| Compound | Space group | Functional | Remark | Electron effective mass [mₑ] |
|---|---|---|---|---|
| half-Heusler BiRhZr | - | DFT (PBEsol) | doubtful | 1.61 |
| trigonal PdRb2F6 | P-3m1 | hybrid DFT (HSE06) | doubtful | 3.79 |
| orthorhombic CdMgO2 | Pmmn | DFT (PBEsol) | - | 0.21 |
| trigonal Pb2ZrS5Se | P3m1 | r2SCAN+rVV10 | doubtful: the gap is so narrow that the bands may be inverted | 0.49 |
| rhombohedral Mg7S5SeTe | R3m | DFT (r2SCAN) | - | 0.33 |
| rhombohedral TlInK2I6 | R3 | DFT-LDA | - | 0.51 |
| monoclinic Cs4H4Se3S | Cm | r2SCAN+D3(BJ)-ATM | - | 0.39 |
| monoclinic NaK2RbCl4 | P2/m | TM | - | 0.44 |